First-principles data

Calculations on I-42d CuGaSe2(110) on F-43m GaAs(110) with r²SCAN+rVV10 yield a work of separation of 1.36 J/m², a shortest distance across of 2.34 Å and an interface dipole of 0.119 eV.

With r²SCAN+rVV10, we obtain for cubic ZnS (111)B on a trigonal ZrS2 (0001) substrate, fit 2 a work of separation of 0.501 J/m², a shortest distance across of 2.30 Å and an interface dipole of 0.0404 eV.

Calculations on Pt10In3Sn3 (R3m) with r2SCAN yield an energy of formation of -0.41 eV per atom.

Calculations on cubic RhSi (111) on a fluorite-type HgF2 (111) substrate with r²SCAN+rVV10 (remark: this method failed a lab check: work of separation) yield a work of separation of 1.95 J/m².

With r2SCAN, we obtain for Na3CuTa4O12 (P4_2/nmc) a bulk modulus of 168 GPa.

With r²SCAN+rVV10 with HSE06 band edges, we obtain for Fm-3m SrS(100) on Pm-3m BaZrO3(100), fit 2 a valence offset (film less substrate) of 1.33 eV and a conduction offset (film less substrate) of 0.0682 eV.

Calculations on the PbSnxTi1−xO3 (x = 0.75)–CaHfO3 heterointerface, (001) orientation, at the in-plane lattice constant of PbSn0.75Ti0.25O3 with a dielectric-dependent hybrid + spin-orbit coupling (remark: this method failed a lab check: barrier for electrons) yield an electron barrier from the first layer into the second of 2.36 eV.

Calculations on YCuIn(0001) surface (P-62m) with r2SCAN yield a surface energy of 1.34 J/m².

Calculations on YSi/GaSb (110) with r2SCAN yield an interface energy of -0.00304 J/m².

Calculations on AlB2-type HfB2 (P6/mmm) (partner: Cu(001)) with r2SCAN yield a work of adhesion to Cu(001) by r2SCAN of 3.31 J/m², a wetting ratio with Cu(001) by r2SCAN of 0.95 and an energy of the interface with Cu(001) by r2SCAN of 2.23 J/m².

With r²SCAN+rVV10, we obtain for cubic Fe (100) on an antifluorite K2Te (111) substrate, fit 2 a shortest distance across of 2.99 Å and an interface dipole of 2.61 eV.

With r²SCAN+rVV10 with HSE06 band edges, we obtain for cubic GaN (110) covered by fcc Au (100), fit 2 (remark: this method failed a lab check: a barrier's change between two metals on one substrate) an electron barrier of 1.13 eV and a hole barrier of 1.87 eV. As measured, Au on GaN has a Schottky barrier for electrons of 0.844 eV (film, unintentionally doped n-type, HVPE, current-voltage) and a Schottky barrier for holes of 1.9 eV (p-type, chemically cleaned, air-exposed, SXPS).

With r2SCAN, we obtain for Ta2V4O9 (P-3c1) an energy of formation of -2.70 eV per atom.

With r²SCAN+rVV10 with HSE06 band edges, we obtain for zinc-blende ZnTe (110) covered by tetragonal CrO2 (110) (remark: this method failed a lab check: a barrier's change between two metals on one substrate) an electron barrier of 2.10 eV and a hole barrier of -0.0614 eV.

Calculations on V(110) on YAlO3(001) (orthorhombic perovskite structure) with r²SCAN+rVV10 yield a spacing of 1.49 Å.

With r²SCAN+rVV10, we obtain for hexagonal BN (0001) on a tetragonal AgAlS2 (101) substrate a work of separation of 0.278 J/m², a shortest distance across of 3.20 Å and an interface dipole of -0.347 eV.